| Compound | Space group | Case | Theory | Remark | Result |
|---|---|---|---|---|---|
| W<sub>3</sub>VN<sub>4</sub> | Imm2 | - | r2SCAN-L | - | density of states within about 0.2 eV of the Fermi level 0.528 states/eV per atom |
| Nb<sub>2</sub>TiZr<sub>3</sub>Sc<sub>2</sub>C<sub>8</sub> | C2/m | - | r2SCAN | - | calculated band gap 0.0 eV |
| Cd<sub>3</sub>PbSe<sub>2</sub>Te<sub>2</sub> | Amm2 | - | HSE06 | - | calculated smallest direct gap 2.053 eV |
| PdCaGe (010) | P2<sub>1</sub>/c | slab thickness = 5.7 Å | r2SCAN | - | calculated band gap 0.0 eV |
| Ni<sub>4</sub>Pt<sub>3</sub>Co<sub>3</sub>Fe<sub>2</sub> | P-1 | - | PBEsol | - | volume 12 Å³/atom |
| InScO<sub>3</sub> | R3 | neutral V<sub>In</sub> (site 2 of 2), simulation box of 40 atoms | DD-r2SCANH | doubtful | calculated widest gap near the Fermi level 3.386 eV |
| ordered Mg<sub>0.75</sub>Hg<sub>0.25</sub>S | Cmmm | neutral V<sub>Hg</sub>, 32-atom supercell, elemental reference states | MS0 | doubtful: it includes the strain energy of another functional's geometry | defect formation energy 1.5 eV |
| ZrSeTe | P2<sub>1</sub>/m | Br<sub>Te</sub>, doped with 25% bromine | HSE06+D3(BJ) | - | calculated gap between filled and empty levels 0.000 eV |
| Al6AsN5 | P31m | - | PBEsol | - | mean electronic relative permittivity 5.885; onset of strong absorption (10 per μm) 3.799 eV; reflectance at 589 nm 20.44 %; refractive index at 589 nm 2.650; extinction coefficient at 589 nm 0.000; refractive index at 193 nm 2.780 |
| Al<sub>2</sub>In<sub>2</sub>Ti<sub>3</sub>Hf | I4mm | - | PET-OMAD-S (machine-learned potential) | - | shear modulus (Hill average) 55.37 GPa; Young's modulus (Hill average) 141.5 GPa; highest zone-centre vibration of the computed cell 332.1 cm⁻¹; energy of mixing from Ti2InAl and Hf2InAl in the P4/mmm structure 6.533 meV/atom; Poisson's ratio (Hill average) 0.278; longitudinal speed of sound in a polycrystal 5.041 km/s |
| Nb<sub>3</sub>HfO<sub>8</sub> | R-3m | - | HSE06 | - | density of states within about 0.4 eV of the Fermi level 0.382 states/eV per atom |
| Cd<sub>3</sub>BeMg<sub>2</sub>Te<sub>6</sub> | P3m1 | neutral V<sub>Te</sub> (site 6 of 6), 48-atom supercell, elemental reference states | PBEsol | - | defect formation energy 2.8 eV |